When Hf-site P (PHf) in monoclinic HfO₂ (charge -1) is calculated with DFT-r2SCAN, the net Bader charge of one hafnium atom located 3.3 Å from the centre of the defect is 2.65 e, the net Bader charge of one hafnium atom located 3.4 Å from the centre of the defect is 2.65 e, the net Bader charge of one oxygen atom located 3.5 Å from the centre of the defect is -1.31 e, the net Bader charge of one hafnium atom located 3.5 Å from the centre of the defect is 2.64 e, the net Bader charge of one oxygen atom located 3.6 Å from the centre of the defect is -1.30 e and the net Bader charge of one hafnium atom located 3.6 Å from the centre of the defect is 2.66 e.